DFT results

B2F4 (space group P21/c) by r2SCAN, with a whole hole -> absorption cross-section at the first B K-edge peak with a full core hole 11.687 Mb, energy of the first absorption maximum at the boron K edge in the full-core-hole (FCH) approximation 191.8 eV, B K-edge E0 (first inflection, FCH) 191.4 eV, B K-edge XANES main peak position with a full core hole 191.8 eV